Computed values

compound & space group & case & functional & remark & result \\
\hline
process Al(Me-amd)(C2H5)2_ad → Al(Me-amd)(C2H5)_ad + C2H5_ad on the Al/Co-terminated CoAl(110) slab & - & Me-amd: N,N'-dimethylacetamidinate & RPBE//rev-vdW-DF2 & this method puts whole depositions too far uphill & reaction energy with each species adsorbed separately -0.66 eV \\
KNb4O6 & P4/mmm & crystal structure from r2SCAN & PBEsol + Boltzmann transport with a constant relaxation time & the same calculation in r2SCAN missed its lab check on Hall coefficients for a constant mean free path & ordinary Hall effect (OHE) coefficient in a weak a-axis magnetic field at 295 K (negative for electrons) 1.19 ×10⁻¹⁰ m³/C; normal Hall coefficient at 295 K in a weak magnetic field parallel to c (negative for n-type conduction) 1.20 ×10⁻¹⁰ m³/C; direction-averaged initial slope dρ_H/dB of the ordinary Hall resistivity at 295 K (negative if electron-like) 1.19 ×10⁻¹⁰ m³/C \\